Simulation summary

1. amorphous ZrSiOx (Zr:Si = 74:26): r2SCAN+rVV10 (remark: a learned potential made the glass; this method failed its lab check; its conductivities tend to be low) κAF at room temperature 0.888 W/(m·K), thermal diffusivity (300 K) 0.386 mm²/s
2. amorphous Ta71Hf17Zr12 oxide: r2SCAN+rVV10 (remark: a learned potential made the glass; this method failed its lab check; its conductivities tend to be low) κAF at room temperature 0.718 W/(m·K), thermal diffusivity (300 K) 0.313 mm²/s
3. amorphous silicon zirconium lanthanum oxynitride (Si0.66Zr0.19La0.15O1.15N0.517): r2SCAN+rVV10 (remark: a learned potential made the glass; this method failed its lab check; its conductivities tend to be low) κAF at room temperature 0.787 W/(m·K), thermal diffusivity (300 K) 0.387 mm²/s
4. amorphous Zn0.62In0.2Ga0.13Sn0.05Ox: r2SCAN+rVV10 (remark: a learned potential made the glass; this method failed its lab check; its conductivities tend to be low) κAF at room temperature 0.780 W/(m·K), thermal diffusivity (300 K) 0.294 mm²/s
5. amorphous aluminum silicon oxynitride (Al0.74Si0.26O1.375N0.17): r2SCAN+rVV10 (remark: a learned potential made the glass; this method failed its lab check; its conductivities tend to be low) κAF at room temperature 1.33 W/(m·K), thermal diffusivity (300 K) 0.580 mm²/s
6. amorphous Sn62In27Al11 oxide: r2SCAN+rVV10 (remark: a learned potential made the glass; this method failed its lab check; its conductivities tend to be low) κAF at room temperature 0.801 W/(m·K), thermal diffusivity (300 K) 0.326 mm²/s
7. amorphous Ge–Te (15 at.% Ge and 85 at.% Te): r2SCAN+rVV10 (remark: a learned potential made the glass; this method failed its lab check; its conductivities tend to be low) κAF at room temperature 0.130 W/(m·K), thermal diffusivity (300 K) 0.115 mm²/s
8. amorphous Ta0.67Ge0.33Ox: r2SCAN+rVV10 (remark: a learned potential made the glass; this method failed its lab check; its conductivities tend to be low) κAF at room temperature 0.619 W/(m·K), thermal diffusivity (300 K) 0.294 mm²/s